{"formula": "ZrN", "sg": "Fm-3m, cubic", "case": "germanium diffusing by the vacancy mechanism, substitutional on the N site, paired with V_N", "xc": "optB86b-vdW on r2SCAN geometries", "remark": "not checked against measurements; activation energies built on it missed their lab check", "migration barrier in all three dimensions [eV]": 3.42, "highest transition-state energy among the impurity hops, referenced to the ground-state impurity–vacancy complex [eV]": 3.37}
{"formula": "2H-AlN", "case": "Ru_Al defect, charge -1, spin 1, about C3v symmetry, nucleus: N with 3 Al at 1.86 Å and 1 Ru at 2.13 Å, 2.13 Å from the atom with the most spin", "xc": "r2SCAN on HSE06 geometries", "remark": "the ground state is unsure", "¹⁴N nuclear quadrupole coupling constant [MHz]": 1.84, "N↑ − N↓ in the atom's Voronoi cell [electrons]": 0.009}
{"formula": "AlN in the sodium chloride structure with Zn occupying 4.17% of the cation positions and O occupying 4.17% of the anion positions", "case": "cell and ions relaxed to zero stress, single Al46Zn2N46O2 SQS cell", "xc": "HSE06 on r2SCAN+rVV10 geometries", "remark": "not checked against measurements", "E_VBM − E_VBM(wurtzite), aligned at the anions [eV]": 0.71, "ΔCBM vs. wurtzite, anion alignment [eV]": 1.44}
{"formula": "otherwise hydrogen-covered silicon (110) face", "case": "band of the Si-H stretch of SiH bonded to three Si (mixed with the antisymmetric Ge-H stretch of GeH3 bonded to Ge; 2 modes per cell) at the reacting site after the step Ge2H6(g) → GeH3* + GeH3* (at two bonded surface atoms (bare Ge and bare Ge)), supercell cross-section 1.3 nm²", "xc": "PBEsol", "remark": "not checked against measurements; the product may have lower forms", "integrated IR absorption intensity per cell, polarised along the surface normal [km/mol]": 2.7}
{"formula": "polar o-phase (Pca21) Hf0.5Zr0.5O2 (001) film with 6 layers of metal ions and vacuum on both sides", "case": "polar axis c, Hf and Zr in alternate planes, 1×2 cell, with 2 × (OH⁻ added on the positive face and H⁺ added on the negative face), doped with 1 Ce for Hf per 53 Å² cell, dopants in the outermost cation layer at the polarization's positive face", "xc": "r2SCAN on r2SCAN+rVV10 geometries", "remark": "the same calculation in r2SCAN+rVV10 missed its lab check", "energy change on moving Ce from the film's middle to the site, negative if favorable [eV per Ce]": -0.812}
{"formula": "heavily Pb-doped 4H-SiC (P6_3mc) with 6.25% substitution on the Si sublattice (3.0×10²¹ cm⁻³)", "case": "ordered array of neutral impurities on hexagonal (h) sites, 4 nearest-neighbor C, pure host's r2SCAN lattice, local symmetry 3m, spin-orbit coupling neglected", "xc": "HSE06 on r2SCAN geometries", "remark": "not checked against measurements; another form is close in energy, and other methods may prefer it", "root-mean-square matrix element for electron scattering by dopants, multiplied by the cell volume, at wavevector transfer 1.18 Å⁻¹ and 0.00 eV from the band edge [eV Å³]": 34}
{"formula": "polar orthorhombic (Pca21) ZrO2 with Sn on 6.25% of the cation sites", "case": "clamped to the polar phase's (111) plane at -2% biaxial strain, in its own lowest orientation, one quasi-random Zr30Sn2O64 cell", "xc": "PBEsol", "remark": "not checked against measurements", "energy relative to the polar o-phase (Pca2_1) film [meV per formula unit]": -0.4}
{"formula": "surface step RhCl(CO)2* + H* → Rh(CO)2* + HCl* on the Al/Rh-terminated RhAl(110) surface at a preadsorbed H coverage of 11.9 nm⁻²", "case": "cell cross-section 1.01 nm^2", "xc": "rev-vdW-DF2", "remark": "this method missed its lab check on clean surfaces' barriers; the clean surface's value is doubtful", "ΔΔE_TS (covered − clean, each vs. gas phase) [eV]": 0.28}
{"formula": "reaction HfI4* + Si* → HfI3* + SiI* on Si-terminated HfSi(210) (axes b < c < a)", "xc": "optB88-vdW//rev-vdW-DF2", "remark": "this method puts whole depositions too far uphill", "ΔE_rxn (species adsorbed separately) [eV]": 0.38}
{"formula": "MgAl2O4", "sg": "Fd-3m, cubic", "case": "spinel structure, uniaxial tension along [110], other stresses relaxed", "xc": "RPBE", "remark": "past the first instability in r2SCAN", "true stress σ at a tensile strain of 32.5% [GPa]": 26.2, "true stress σ at a tensile strain of 35% [GPa]": 26.2, "true stress σ at a tensile strain of 37.5% [GPa]": 25.9, "true stress σ at a tensile strain of 40% [GPa]": 25.4}
{"formula": "CH3O* on Co/Si-terminated CoSi2(110)", "case": "cell cross-section 1.21 nm^2", "xc": "rev-vdW-DF2", "remark": "not checked against measurements; the surface itself rearranges; at best metastable in rev-vdW-DF2; may be far too high, as forms that rebuild the surface were set aside", "coverage-dependent average formation energy per adsorbate, θ = 13.2 nm⁻², relative to CH4, H2O and H2 in the gas phase [eV]": 0.91}
{"formula": "reaction 1/4 [CuCl]4(g) + 1/4 B2H6(g) → Cu(s) + 1/2 BHCl2(g) + 1/2 H2(g)", "xc": "RPBE//rev-vdW-DF2", "remark": "this method missed its lab check, putting depositions too far uphill", "reaction energy from total electronic energies [eV]": -0.25, "ΔG_rxn (200 °C, each gas at 1 bar) [eV]": -0.56, "ΔG_rxn (300 °C, each gas at 1 bar) [eV]": -0.61, "ΔG_rxn (400 °C, each gas at 1 bar) [eV]": -0.67}
{"formula": "monoclinic ZrO2", "sg": "P2_1/c, monoclinic", "case": "Rh_Zr defect, charge +1, spin 1, about C1 symmetry, nucleus: O with 1 Rh at 1.82 Å and 2 Zr at 2.37 to 2.43 Å, 1.82 Å from the atom with the most spin", "xc": "r2SCAN on HSE06 geometries", "remark": "in a test radical the isotropic part was over 25% off the all-electron value", "isotropic hyperfine interaction with the oxygen-17 nucleus [MHz]": -28.8, "anisotropic part b of the ¹⁷O hyperfine interaction (A∥ = a_iso + 2b) [MHz]": -17.4}
{"formula": "a single Ag adatom at an A step (with a square microfacet) of Rh(111)", "xc": "PBEsol", "remark": "the same calculation in r2SCAN+rVV10 missed its lab check on barriers", "upper-terrace diffusion barrier (hopping) [eV]": 0.090, "hopping activation energy along the base of the step [eV]": 0.326, "step-down diffusion barrier via the hopping mechanism, relative to the upper-edge site [eV]": 0.386, "ESB for a descending hop (descent transition state relative to terrace transition state) [eV]": 0.312}
{"formula": "Ti(OiPr)4 adsorbed on chlorinated monoclinic HfO2(-111), with 2.3 terminal Cl and 6.9 bridging Cl per nm²", "case": "intact molecule, surface coverage 0.57 nm^-2", "xc": "r2SCAN+rVV10", "shortest adsorbate-surface Ti(ads)···Cl(surf) contact (non-bonded) [Å]": 3.45, "largest change in titanium-oxygen bond length on adsorption [Å]": 0.028, "largest change in carbon-oxygen bond length on adsorption [Å]": 0.011}
{"formula": "gas-phase protolysis MoHCp(CO)3 + HI → MoHI(CO)3 + CpH", "xc": "r2SCAN-D4//ωB97X-D3(BJ)", "remark": "the same calculation in ωB97M-V missed its lab check on activation energies", "Δ‡H at 298 K (singlet PES, referenced to separated reactants) [kJ mol⁻¹]": 123.9}
{"formula": "reaction MoCp2* + H* → Mo(Cp)* + CpH* on Mo/N-terminated β-Mo2N(001)", "xc": "RPBE//rev-vdW-DF2", "remark": "this method puts whole depositions too far uphill; an adsorbate's ring lies on the surface, and has nearly left its metal", "ΔE_rxn (species adsorbed separately) [eV]": -0.50}
{"formula": "wurtzite GaN", "sg": "P63mc", "case": "Ca on Ga's site next to interstitial F, charge -1, spin 1/2, about C1 symmetry, nucleus: N with 4 Ga at 1.94 to 1.96 Å, 2.72 Å from the atom with the most spin", "xc": "HSE06", "isotropic hyperfine parameter A_iso of ¹⁴N [MHz]": 13.2, "axial part b of the ¹⁴N hyperfine interaction (A∥ = a_iso + 2b) [MHz]": 5.15, "N↑ − N↓ in the atom's Voronoi cell [electrons]": 0.095, "s-orbital spin population in the atom's PAW sphere [electrons]": 0.006, "site-projected net spin of p character (PAW sphere) [electrons]": 0.069}
{"formula": "α-cristobalite SiO2(101) with 4.9 single silanols per nm²", "case": "reaction O-InMe2* + MeNH2 → O-InMe(NHMe)* + CH4 (co-reactant's ligand exchange; following O-H* + InMe3 → O-InMe2* + CH4; the grafted In is bonded to one O and one OH of the surface), 1.63 nm² cell", "xc": "r2SCAN+rVV10", "remark": "not checked against measurements", "reaction energy from separated reactants to separated products at the most favorable site found [eV]": -0.68}
{"formula": "amorphous GaZnO_x (Ga/Zn = 1/2)", "case": "O atom (bonded to 1 Ga and 3 Zn at 1.88 to 2.04 Å), undefected host, quenched structure no. 4", "xc": "r2SCAN with semicore states", "remark": "such values missed their lab check; a learned potential made the glass", "C_Q(¹⁷O) [MHz]": -3.45}
{"formula": "amorphous GaZnO_x (Ga/Zn = 1/1)", "case": "O atom (bonded to 3 Ga; 2.97 Å from the defect) at an O vacancy (charge 0; the missing O was bonded to 2 Ga and 1 Zn; nearest metals Ga at 1.5 Å, Ga at 1.7 Å, Ga at 3.5 Å, Ga at 3.6 Å and Zn at 3.6 Å)", "xc": "HSE06 on r2SCAN geometries", "remark": "such values missed their lab check; a learned potential made the glass; includes a lasting rearrangement of the glass", "C_Q(¹⁷O) [MHz]": 5.67}
{"formula": "the reaction MoCl5(g) + 9 SiH3Cl(g) → MoSi2(s) + 7 SiCl2(g) + 27/2 H2(g)", "xc": "optB88-vdW//rev-vdW-DF2", "remark": "this method missed its lab check, putting depositions too far uphill", "ΔG_rxn (400 °C, each gas at 1 bar) [eV]": -4.43}
{"formula": "h-BN", "case": "(N_B–Mg_B) defect complex, at the experimental lattice parameters, charge state -1", "xc": "r2SCAN", "remark": "such values missed their lab check, which had only other elements", "initial-state B 1s core-level binding energy shift relative to the pristine crystal for an atom 4.1 Å from the defect center [eV]": -0.81}
{"formula": "Ba,W-codoped polar orthorhombic HfO2 (Pca2₁) with 3.12% Ba and 3.12% W on the cation sites", "case": "stress-free, one Hf30BaWO64 SQS, monodomain, 1 = long axis, 3 = polarization direction with fluorite as the nonpolar reference", "xc": "LDA", "remark": "not checked against measurements", "stiffness tensor element c44 [GPa]": 91, "stiffness tensor element c55 [GPa]": 92, "stiffness tensor element c66 [GPa]": 130}